When WPd2Ag in P4/mmm is calculated with PET-MAD-S 1.6 (machine-learned potential), the Voigt–Reuss–Hill shear modulus is 68.55 GPa, the E_Hill is 179.9 GPa, the elastic constant C11 is 286.2 GPa, the elastic constant C12 is 79.91 GPa, the elastic constant C13 is 124.6 GPa and the elastic constant C33 is 211.9 GPa.

We ran DFT (PBEsol) on CsSrGaCl6 in P312 and found that its Voigt–Reuss–Hill shear modulus is 4.73 GPa, its E_Hill is 12.77 GPa, its elastic constant C11 is 26.58 GPa, its elastic constant C12 is 17.48 GPa and its elastic constant C13 is 9.67 GPa.

When Ca2VO3 in Immm is calculated with HISS, the Voigt–Reuss–Hill shear modulus is 93.03 GPa, the E_Hill is 228.1 GPa, the largest atomic spin magnetic moment is 2.461 Bohr magnetons, the isotropic Poisson ratio (VRH) is 0.226, the longitudinal wave speed cL in a polycrystal is 8.076 km/s and the polycrystalline shear wave velocity is 4.807 km/s.

When ScHfSnN in P63mc is calculated with MACE-MPA-0 (machine-learned potential), the Voigt–Reuss–Hill shear modulus is 72.39 GPa, the E_Hill is 183.4 GPa, the elastic constant C11 is 225.3 GPa, the elastic constant C12 is 92.54 GPa, the elastic constant C13 is 83.51 GPa and the elastic constant C33 is 210.7 GPa.

We ran PET-OMat-S (machine-learned potential) on LaAlPAs in Cm and found that its Voigt–Reuss–Hill shear modulus is 14.15 GPa, its E_Hill is 39.14 GPa, its isotropic Poisson ratio (VRH) is 0.383, its longitudinal wave speed cL in a polycrystal is 4.176 km/s, its polycrystalline shear wave velocity is 1.816 km/s and its Debye temperature from elastic wave velocities is 205.3 K.

When In4PAs2Sb in I-42m is calculated with DFT (PBEsol), the Voigt–Reuss–Hill shear modulus is 25.94 GPa, the E_Hill is 67.12 GPa, the elastic constant C11 is 77.26 GPa, the elastic constant C12 is 42.78 GPa, the elastic constant C13 is 43.09 GPa and the elastic constant C33 is 76.22 GPa.

When FeS2 (pyrite, Pa-3) at ambient pressure is measured, the shear modulus is 132.5 GPa (isotropic polycrystalline average), the Young's modulus is 286.8 GPa (298 K, average value), the Poisson's ratio is 0.15 (isotropic polycrystalline average), the longitudinal speed of sound is 8.4 km/s and the transverse speed of sound is 5.45 km/s. When orthorhombic FeS2 (at 8 GPa) is calculated with r2SCAN meta-GGA, the Voigt–Reuss–Hill shear modulus is 151.2 GPa, the E_Hill is 359.7 GPa, the isotropic Poisson ratio (VRH) is 0.190, the longitudinal wave speed cL in a polycrystal is 8.748 km/s and the polycrystalline shear wave velocity is 5.413 km/s.

We ran PBEsol+D3 on Cs2SrCdCl6 in Fm-3m and found that its Voigt–Reuss–Hill shear modulus is 14.99 GPa, its E_Hill is 39.06 GPa, its elastic constant C11 is 66.92 GPa, its elastic constant C12 is 16.13 GPa and its elastic constant C44 is 10.38 GPa.

We ran PET-OMat-S+D3(BJ) (machine-learned potential) on BiSbSeTe2 in P2/m and found that its Voigt–Reuss–Hill shear modulus is 16.47 GPa, its E_Hill is 42.54 GPa and its isotropic Poisson ratio (VRH) is 0.292.

We ran SevenNet-0 (machine-learned potential) on Hf4Nb4Ni3Pd in I4mm and found that its Voigt–Reuss–Hill shear modulus is 20.58 GPa, its E_Hill is 58.82 GPa, its ω_max(Γ) of the simulation cell is 184.8 1/cm, its mixing energy relative to HfNbPd and HfNbNi in the P4/nmm structure is 14.01 meV/atom, its isotropic Poisson ratio (VRH) is 0.429 and its longitudinal wave speed cL in a polycrystal is 3.882 km/s.

We ran MACE-MPA-0 (machine-learned potential) on LiCaIrH6 in F-43m and found that its Voigt–Reuss–Hill shear modulus is 27.28 GPa, its E_Hill is 68.34 GPa, its elastic constant C11 is 85.35 GPa, its elastic constant C12 is 26.43 GPa, its elastic constant C44 is 25.91 GPa and its isotropic Poisson ratio (VRH) is 0.253.

When alpha-CdP2 is calculated with DFT (PBEsol), the Voigt–Reuss–Hill shear modulus is 29.50 GPa, the E_Hill is 76.64 GPa, the isotropic Poisson ratio (VRH) is 0.299, the longitudinal wave speed cL in a polycrystal is 4.937 km/s and the polycrystalline shear wave velocity is 2.644 km/s.

When AgCuZnGeSe4 in I-4 is calculated with DFT (PBEsol), the Voigt–Reuss–Hill shear modulus is 22.95 GPa, the E_Hill is 61.56 GPa, the elastic constant C11 is 83.48 GPa, the elastic constant C12 is 54.34 GPa, the elastic constant C13 is 55.25 GPa and the elastic constant C33 is 84.18 GPa.

We ran PET-MAD-S 1.6 (machine-learned potential) on CuTaAl6 in P4/mmm and found that its Voigt–Reuss–Hill shear modulus is 53.77 GPa, its E_Hill is 139.7 GPa, its elastic constant C11 is 213.2 GPa, its elastic constant C12 is 84.55 GPa, its elastic constant C13 is 70.14 GPa and its elastic constant C33 is 172.7 GPa.

When Zr8Pt2AgAu in I4/mmm is calculated with PET-OMat-S (machine-learned potential), the Voigt–Reuss–Hill shear modulus is 44.33 GPa, the E_Hill is 118.1 GPa, the ω_max(Γ) of the simulation cell is 213.0 1/cm, the mixing energy relative to Zr4PtAg and Zr4PtAu in the P4/mmm structure is -0.953 meV/atom, the isotropic Poisson ratio (VRH) is 0.332 and the longitudinal wave speed cL in a polycrystal is 4.315 km/s.

We ran DFT (PBEsol) on Ge2ZrTiO8 in Cmm2 and found that its Voigt–Reuss–Hill shear modulus is 111.1 GPa, its E_Hill is 284.9 GPa, its isotropic Poisson ratio (VRH) is 0.282, its longitudinal wave speed cL in a polycrystal is 8.207 km/s and its polycrystalline shear wave velocity is 4.518 km/s.

We ran PET-OMat-S (machine-learned potential) on YZnNiGe2 in I-4m2 and found that its Voigt–Reuss–Hill shear modulus is 47.24 GPa, its E_Hill is 122.3 GPa, its elastic constant C11 is 163.2 GPa, its elastic constant C12 is 55.26 GPa, its elastic constant C13 is 72.58 GPa and its elastic constant C33 is 169.5 GPa.

When Sc4InB2S in P-6m2 is calculated with PET-MAD-S 1.6 (machine-learned potential), the Voigt–Reuss–Hill shear modulus is 29.28 GPa, the E_Hill is 77.27 GPa, the elastic constant C11 is 106.7 GPa, the elastic constant C12 is 63.39 GPa, the elastic constant C13 is 42.99 GPa and the elastic constant C33 is 130.1 GPa.

We ran HSE06 hybrid DFT on Sr2CaWO6 in C2/m and found that its Voigt–Reuss–Hill shear modulus is 56.50 GPa, its E_Hill is 147.2 GPa, its ω_max(Γ) of the simulation cell is 842.9 1/cm, its isotropic Poisson ratio (VRH) is 0.302, its longitudinal wave speed cL in a polycrystal is 5.798 km/s and its polycrystalline shear wave velocity is 3.087 km/s.

We ran PET-MAD-S 1.6 (machine-learned potential) on Zn5SSe3Te in R3m and found that its Voigt–Reuss–Hill shear modulus is 29.72 GPa, its E_Hill is 76.48 GPa, its elastic constant C11 is 105.0 GPa, its elastic constant C12 is 39.37 GPa, its elastic constant C13 is 33.52 GPa and its elastic constant C33 is 114.4 GPa.

We ran DFT (PBEsol) on La6In2NO in Fm-3m and found that its Voigt–Reuss–Hill shear modulus is 42.74 GPa, its E_Hill is 107.1 GPa, its elastic constant C11 is 137.6 GPa, its elastic constant C12 is 39.81 GPa, its elastic constant C44 is 39.06 GPa and its isotropic Poisson ratio (VRH) is 0.253.

When La3Y3Zn3AlIn2 in Imm2 is calculated with MACE-MPA-0 (machine-learned potential), the Voigt–Reuss–Hill shear modulus is 24.95 GPa, the E_Hill is 64.49 GPa, the isotropic Poisson ratio (VRH) is 0.292, the longitudinal wave speed cL in a polycrystal is 3.781 km/s, the polycrystalline shear wave velocity is 2.048 km/s and the Debye temperature from elastic wave velocities is 228.4 K.

When YScCSe in P63mc is calculated with PET-MAD-S 1.6 (machine-learned potential), the Voigt–Reuss–Hill shear modulus is 75.93 GPa, the E_Hill is 181.7 GPa, the elastic constant C11 is 195.4 GPa, the elastic constant C12 is 53.18 GPa, the elastic constant C13 is 45.43 GPa and the elastic constant C33 is 220.1 GPa.

When B2NP in Pmn21 is calculated with PET-OMat-S (machine-learned potential), the Voigt–Reuss–Hill shear modulus is 191.9 GPa, the E_Hill is 447.8 GPa, the isotropic Poisson ratio (VRH) is 0.166, the empirical Vickers hardness estimate is 28.98 GPa, the longitudinal wave speed cL in a polycrystal is 12.26 km/s and the polycrystalline shear wave velocity is 7.756 km/s.